DFT results

Task: estimate the r2SCAN+U and HSE06 result for Ba2MnTiO6 (space group R-3m).
Answer: highest polar longitudinal frequency 723 cm-1

Task: estimate the r2SCAN and HSE06 result for La2MnS6Ti (space group P21/c).
Answer: highest polar longitudinal frequency 392 cm-1

Q: What does r2SCAN and r2SCAN+rVV10 give for PO2F (space group P212121)?
A: The highest polar longitudinal frequency is 1428 cm-1.

Task: estimate the r²SCAN result for As4Ga4SZn (space group R3m).
Answer: highest polar longitudinal frequency 360 cm-1

Task: estimate the r2SCAN and r2SCAN+rVV10 result for Sn5O6 (space group P21/c).
Answer: highest polar longitudinal frequency 678 cm-1

Task: estimate the r2SCAN and r2SCAN+rVV10 result for F8Ge2Hf (space group C2/m).
Answer: highest polar longitudinal frequency 620 cm-1

Task: estimate the r²SCAN result for Ga3O7V (space group R3m).
Answer: highest polar longitudinal frequency 1042 cm-1

Q: What does r²SCAN give for MgO (space group Pm-3m)?
A: The highest polar longitudinal frequency is 628 cm-1.
When MgO (Fm-3m) is measured, the zone-centre LO phonon is 725 cm⁻¹ (295 K, from zero of dielectric function, infrared reflectivity fit).

Task: estimate the r2SCAN+U and HSE06 result for AsNi3O8V (space group C2/m).
Answer: highest polar longitudinal frequency 924 cm-1

Q: What does r²SCAN give for pyrochlore yttrium zirconate?
A: The highest polar longitudinal frequency is 694 cm-1.

Task: estimate the r2SCAN and HSE06 result for Mn2P2Sr (space group I4/mmm).
Answer: highest polar longitudinal frequency 337 cm-1

Task: estimate the r²SCAN result for As4BeMgSi2 (space group I-4).
Answer: highest polar longitudinal frequency 482 cm-1

Task: estimate the r2SCAN and PBEsol+U result for CaMn2P2 (space group P-3m1).
Answer: highest polar longitudinal frequency 346 cm-1

Task: estimate the r²SCAN result for CuGeON (space group Pmc21).
Answer: highest polar longitudinal frequency 951 cm-1

Q: What does r²SCAN give for Au2CaO16S4 (space group C2/m)?
A: The highest polar longitudinal frequency is 1351 cm-1.

Task: estimate the r²SCAN result for ZnTaO3F (space group P-1).
Answer: highest polar longitudinal frequency 1015 cm-1

Task: estimate the r2SCAN+U and HSE06 result for Sr2Mn(BO3)2 (space group C2/m).
Answer: highest polar longitudinal frequency 1384 cm-1

Q: What does r²SCAN give for AlCu2InS4 (space group I-42m)?
A: The highest polar longitudinal frequency is 468 cm-1.

Task: estimate the r²SCAN result for CdS2Zn (space group P3m1).
Answer: highest polar longitudinal frequency 340 cm-1

Task: estimate the r²SCAN result for Ca2O6TiZr (space group P21/c).
Answer: highest polar longitudinal frequency 746 cm-1

Task: estimate the r²SCAN result for As2O2Sr2Zn3 (space group I4/mmm).
Answer: highest polar longitudinal frequency 491 cm-1

Q: What does r2SCAN+U and HSE06 give for CoFe2O12P3 (space group R-3c)?
A: The highest polar longitudinal frequency is 1275 cm-1.

Q: What does r²SCAN give for LaAg3S3 (space group R-3)?
A: The highest polar longitudinal frequency is 289 cm-1.

Q: What does r2SCAN+U and HSE06 give for B2Ba2MnO6 (space group C2/m)?
A: The highest polar longitudinal frequency is 1333 cm-1.